First-principles data

Mg3Si2O5Cl4 (space group P31m) / r²SCAN+U+rVV10 / ΔE_f: -2.60 eV/atom
Sc2MoAs2S2 (space group R3m) / r2SCAN / ΔE_f: -1.33 eV/atom
(NO)(B2F7) (space group P1) / r²SCAN+rVV10 / ΔE_f: -2.40 eV/atom
Cd3SeS2 (space group Fdd2) / r²SCAN+rVV10 / ΔE_f: -0.76 eV/atom
Li5ZnN4 (space group P4/m) / r2SCAN / ΔE_f: -0.21 eV/atom
TlH2PO4 (thallous dihydrogen phosphate) (space group P-1) / r²SCAN+rVV10 / ΔE_f: -1.69 eV/atom
Sr2Rh3Ir2B4 (space group Fddd) / r2SCAN / ΔE_f: -0.66 eV/atom
Y4CoSc3W4O24 (space group Cc) / r²SCAN+rVV10 / ΔE_f: -3.13 eV/atom
Fe2Co7Si3 (space group Immm) / r2SCAN / ΔE_f: -0.37 eV/atom
CuGaTeS (space group Cc) / r2SCAN / ΔE_f: -0.49 eV/atom
BaBi2O6 (space group P-31m) / r2SCAN / ΔE_f: -1.50 eV/atom
LiZrAs (space group P6_3/mmc) / r2SCAN / ΔE_f: -0.82 eV/atom